formula, space group, system, method, remark, result, experiment
Mg2NbN3, C2/c, -, DFT-HSE06, -, "calculated direct gap Eg,dir 3.092 eV", -
MnPd2Pt9, P4/mmm, -, DFT-PBEsol, -, lowest zone-center optical phonon frequency (negative if imaginary) 57.95 1/cm, -
C5H12S4, I-4, -, r2SCAN+rVV10, -, electron band mass 1.75 m₀, -
ScTeCl, Pmmn, -, r2SCAN+D3(BJ), doubtful, directional harmonic mean hole mass ⟨1/mh*⟩⁻¹ 0.349 m₀, -
SmB5C, P4mm, -0.5% biaxial strain in the (001) plane, DFT-PBEsol, -, length of lattice vector a 4.107 Å; c-axis length 3.898 Å; mass per unit volume 5.464 g/cc; nearest-neighbor distance averaged over all atoms 1.786 Å; shortest center-to-vertex distance in the C coordination polyhedron 1.539 Å; d_max from C to its first coordination shell 1.668 Å, -
MnWCr4, Pmma, -, DFT-PBEsol, -, DOS within ~0.4 eV of EF 1.070 states/eV per atom; spin polarisation of the electronic states near the Fermi level -11.95 %; maximum atom-resolved spin moment 2.557 μ_B, -
UPt2Si2, I4/mmm, -, mBEEF, -, magnetization M 0.0 Bohr magnetons per atom, -
BaSrZn4O6, C2/m, -, DFT-PBEsol, -, mass per unit volume 5.756 g/cc; nearest-neighbor distance averaged over all atoms 2.131 Å; length of lattice vector a 16.13 Å; lattice parameter b 3.090 Å; c-axis length 6.915 Å; β (conventional cell) 102.8 deg, -
CaLaNi4Ge4, P4/mmm, -, MACE-MPA-0 (machine-learned potential), -, bulk modulus 89 GPa, -
FePd (iron palladium), Pm-3m, -, EAM (force field), not the ground state, bulk modulus 170 GPa, -
CuMoF6, R-3, -, MACE-MPA-0 (machine-learned potential), -, V/N 15 Å3/atom, -
beta-Ga2Se3, Cc, -, DFT-HSE06, -, calculated band gap 2.1 eV, "band gap 1.98 eV (β, 300 K, indirect, optical absorption)"
FeCoPb, P6_3/mmc, -, PET-OMat-S (machine-learned potential), without LO-TO splitting, ω_max(Γ) 209 1/cm, -
CdSn4Se5, I4/m, +0.75% equibiaxial strain in (001), DFT-PBEsol, -, perpendicular strain ε⊥ along the (001) normal -0.186 %, -
BaCr2O5, Pmmn, uniaxial [001] strain of +4.5%, MACE-MPA-0 (machine-learned potential), doubtful: this method may have relaxed the cell to another structure than the given one, strain energy Es 1.262 meV per atom; uniaxial normal stress (compression negative) 0.788 GPa, -
Ba2AgHg4Sb3, P-4m2, -, PET-OMat-S (machine-learned potential), doubtful: it relaxed to a cell whose proportions differ from the given one's by over 8%; without LO-TO splitting, ω_max(Γ) 130 1/cm, -
MgHgZn2TeSe3, Cm, -, DFT-PBEsol, -, electron band mass 0.09 m₀, -
AgCuTeO4, I-4, -, rVV10, -, V/N 15 Å3/atom, -
InSiTe3, -, sheet, DFT-HSE06, -, EA 4.2 eV, -
CeAg2In, Fm-3m, -, OFR2, -, magnetization M 0.3 Bohr magnetons per atom, -
CaMgPF, P4/nmm, -, rev-vdW-DF2, -, electron band mass 0.40 m₀, -
Rb2CdSnTe4, I-42m, -, PET-OMAD-S (machine-learned potential), -, formation enthalpy -0.6 eV atom⁻¹, -
AuCl3 (auric chloride), P2_1/c, -, rev-vdW-DF2, -, electron band mass 1.77 m₀, -
cotunnite hafnium(IV) oxide, Pnma, uniaxial [010] strain of +2%, GW (G0W0@HSE06), -, "calculated direct gap Eg,dir 5.449 eV; median ħω of optical transitions 10.81 eV", unstrained HfO2 (phase not stated): smallest direct gap 5.9 eV
CrSn2O6, P4_2/mnm, uniaxial [110] strain of -2.4%, WC, -, magnetization M 0.2 Bohr magnetons per atom, -
RuTiTaO6, P4_2nm, -, DFT-r2SCAN, -, maximum atom-resolved spin moment 0.823 μ_B, -
ST12 elemental silicon, -, -, DFT (LDA), -, "calculated direct gap Eg,dir 1.336 eV", "Si (diamond, Fd-3m): smallest direct gap 3.3 eV (300 K)"
Fe4AuGeC2, P-6m2, -, PBEsol+DMFT, -, long-time d-shell moment in the paramagnet (maximum over sites) 1.194 μ_B; largest instantaneous d-shell magnetic moment 2.018 μ_B; m*/m_band 2.522, -
NbWB2, Amm2, -, v2-sregTM, -, DOS within ~0.2 eV of EF 0.369 states/eV per atom, -
K2Au2SeS5, C2, -, DFT-r2SCAN, -, V/N 27 Å3/atom, -
Ti2CoAl, I4/mmm, -, DFT-r2SCAN, -, V/N 15 Å3/atom, -
Rb4BeAsP, R3m, -, DFT-HSE06, -, V/N 38 Å3/atom, -